PET-OMat-S (machine-learned potential) gives GaAl4N5 [Immm] (-1.5% uniaxial strain along [010]) a strain energy of 1.720 meV/atom and a uniaxial stress (tension positive) of -4.422 GPa. LAK gives β-Mg₂Si (+1.5% [001]/[110] shear strain) a strain energy of 0.810 meV/atom and a shear component of the stress tensor of 0.828 GPa. GFN1-xTB (tight binding) predicts that 4H-SiC [P63mc] (-2.4% biaxial strain in the (0001) plane) has a strain energy of 20.84 meV/atom and a half-trace of the in-plane stress tensor (compression negative) of -12.76 GPa. DFT-PBEsol gives ordered PbS₀.₂₅Te₀.₇₅ [C2/m] (under uniaxial strain of +1.5% in the [010] direction) a strain energy of 1.081 meV/atom and a uniaxial stress (tension positive) of 0.744 GPa.